Computed values

Calculations on PbZrF8 (Pc, No. 7) with DFT-r2SCAN yield an enthalpy of formation of -3.04 eV atom⁻¹.
With DFT-r2SCAN, we obtain for MnHg4 (C2/m) an enthalpy of formation of 0.08 eV atom⁻¹.
Calculations on SrBe3O4 (P-62c, No. 190) with DFT-PBEsol yield an enthalpy of formation of -2.81 eV atom⁻¹.
With r2SCAN+rVV10, we obtain for WO2Cl2 (Fmm2, No. 42) (spin-paired calculation) an enthalpy of formation of -1.81 eV atom⁻¹. When WO2Cl2 (phase not stated) is measured, the formation enthalpy is -791 kJ/mol (single crystal).
With DFT-HSE06, we obtain for LiSiBO4 (I-4, No. 82) an enthalpy of formation of -2.69 eV atom⁻¹.
With DFT-r2SCAN, we obtain for NbZn (P4/mmm, No. 123) an enthalpy of formation of -0.12 eV atom⁻¹.
With DFT-r2SCAN, we obtain for Na5Sn6 (P1, No. 1) an enthalpy of formation of -0.16 eV atom⁻¹.
Calculations on LiMoF5 (P4/n, No. 85) with DFT-r2SCAN yield an enthalpy of formation of -2.85 eV atom⁻¹.
Calculations on PdTeS (Pca2_1, No. 29) with r2SCAN+rVV10 yield an enthalpy of formation of -0.29 eV atom⁻¹.
With DFT-r2SCAN, we obtain for LaHf4Zn8 (P4/mmm, No. 123) an enthalpy of formation of -0.26 eV atom⁻¹.
Calculations on Ag3AsCl6 (C2/m) with DFT-r2SCAN yield an enthalpy of formation of -0.70 eV atom⁻¹.
Calculations on LaAgSb2 (P4/nmm) with r2SCAN+rVV10 yield an enthalpy of formation of -0.86 eV atom⁻¹.
With r2SCAN+rVV10, we obtain for Ca2CoOsO6 (R-3, No. 148) an enthalpy of formation of -2.13 eV atom⁻¹.
With r2SCAN+rVV10, we obtain for ordered KI0.75Br0.25 (Pm-3m, No. 221) an enthalpy of formation of -1.75 eV atom⁻¹.
Calculations on SrTiN2 (P4/nmm) with DFT-HSE06 yield an enthalpy of formation of -1.46 eV atom⁻¹.
Calculations on KInS2 (I-42d, No. 122) with r2SCAN+rVV10 yield an enthalpy of formation of -1.12 eV atom⁻¹.